Calculated properties

Compound & Space group & System & Theory & Remark & Result & measured \\
\hline
LaNi$_4$Zn & #65 & - & SCAN+rVV10 & - & calculated energy gap 0.00 eV & - \\
VPd$_7$ & #139 & +2% uniaxial strain along [110] & HISS & - & mean density of states in a window of roughly ±0.2 eV centred on E$_F$ 0.392 states/eV per atom; energy relative to the unstrained structure 3.493 meV/atom; axial stress under uniaxial loading (tensile positive) 3.402 GPa & - \\
HfZr$_2$ & #189 & - & HISS & - & calculated energy gap 0.00 eV & HfZr2 (phase not stated): band gap = 0 eV (a metal, no gap) \\
NaLiZn$_2$I$_6$ & #8 & - & PBEsol & - & volume per atom 34.0 Å^3/atom & - \\
K$_2$SrSnTe$_4$ & #121 & -0.75% uniaxial strain along [100] & SevenNet-0+D3(BJ) (machine-learned potential) & - & volume per atom 33.8 Å^3/atom & - \\
MgYSn$_2$ & #123 & - & LDA & without LO-TO splitting & highest phonon wavenumber at q = 0 (without LO–TO splitting) 214 cm⁻¹ & - \\
CuGeF$_6$ & #2 & - & PBEsol & - & net spin moment 0.12 Bohr magnetons per atom & - \\
TiMo$_3$ & #123 & - & rSCAN & doubtful: it includes the strain energy of another functional's geometry & formation energy -0.12 eV/atom & - \\